Calculated properties

compound, symmetry, system, method, remark, principal ¹⁷⁷Hf hyperfine value (smallest in size) [MHz], principal ¹⁷⁷Hf hyperfine value (middle in size) [MHz], principal ¹⁷⁷Hf hyperfine value (largest in size) [MHz]
theta-Al2O3, C2/m, "nearest-neighbor Mg_{Al}–Hf_{Al} pair, charge +1, spin 1/2, on the Al site with 6 O at a mean 1.93 Å and the Al site with 6 O at a mean 1.93 Å, about C1 symmetry, nucleus: Hf with 6 O at 1.96 to 2.16 Å, part of the defect, 4.69 Å from the atom with the most spin", HSE06, "HSE06, which gave the structure, may spread the hole too far; the isotropic part lacks core polarization", -0.08, -0.16, -0.18
HfSiO4, I41/amd, "La on Hf's site next to P on Si's site, charge -1, spin 1/2, about C1 symmetry, nucleus: Hf with 8 O at 2.11 to 2.27 Å, 3.68 Å from the atom with the most spin", HSE06, this charge is never the stable one; the isotropic part lacks core polarization, 6.09, 6.27, 7.74
monoclinic Ga2O3, -, "nearest-neighbor O_{i}–Hf_{Ga} pair, charge 0, spin 1/2, on the Ga site with 6 O at a mean 2.00 Å, about C1 symmetry, nucleus: Hf with 7 O at 2.04 to 2.22 Å, part of the defect, 2.08 Å from the atom with the most spin", HSE06, this charge is never the stable one; the isotropic part lacks core polarization, -26.9, -28.1, -29.7
wurtzite AlN, -, "nearest-neighbor v_{N}–Hf_{Al} pair, charge 0, spin 1, about Cs symmetry, nucleus: Hf with 4 N at 2.07 to 2.90 Å, part of the defect and with the most spin", HSE06, "hardly checked against measurements for such a metal; the orbital term is left out, and may be large; the isotropic part lacks core polarization", 8.73, 20.3, 36.9
HfO2, Pca21, "Sc on Hf's site next to Ti on Hf's site, charge 0, spin 1/2, about C1 symmetry, nucleus: Hf with 7 O at 2.03 to 2.26 Å, 4.65 Å from the atom with the most spin", HSE06, "hardly checked against measurements for such a metal; a lower, rearranged state exists; the electron may be partly the host's own; the isotropic part lacks core polarization", 2.14, 2.19, 4.76
HfZrO4, Pc, "nearest-neighbor Mg_{Hf}–C_{O} pair, polar orthorhombic phase, Hf and Zr in alternate (001) planes, charge -1, spin 1/2, on the O site with 2 Hf and 1 Zr at a mean 2.11 Å, about C1 symmetry, nucleus: Hf with 6 O at 2.10 to 2.38 Å and 1 C at 2.21 Å, 2.21 Å from the atom with the most spin", HSE06, the isotropic part lacks core polarization, 88.8, 91.6, 115